* baddeleyite-type NbON (P21/c): r2SCAN+rVV10 magnetic moment 0.00 μB/atom
* MgMnO₂ (magnesium manganese oxide) (#166): r2SCAN+U magnetic moment 0.00 μB/atom
* Sr₂AlTaN₄ (strontium aluminum tantalum nitride) (#82): HSE magnetic moment 0.00 μB/atom
* Na₂Cr₃Hf₄Si₃O₂₄ (#5): r²SCAN magnetic moment 0.00 μB/atom
* Na₃LaB₂S₆ (#14): HSE magnetic moment 0.00 μB/atom
* Li₄MgZr₁₅N₂₀ (lithium magnesium zirconium nitride) (#87): r²SCAN magnetic moment 0.00 μB/atom
* Ta₅Sn₂Ge (tantalum tin germanide) (#140): r2SCAN+rVV10 magnetic moment 0.00 μB/atom
* intermetallic MnCu (#129): r²SCAN magnetic moment 0.00 μB/atom
* Cu₆Ge₁₉O₃₂ (#10): r²SCAN magnetic moment 0.00 μB/atom
* KUS3 (Pnma): r²SCAN magnetic moment 0.00 μB/atom
* MgAl₂GeAs₄ (#82): r²SCAN magnetic moment 0.00 μB/atom
* La₂BiAl₃O₉ (lanthanum bismuth aluminum oxide) (#165): BEEF-vdW magnetic moment 0.00 μB/atom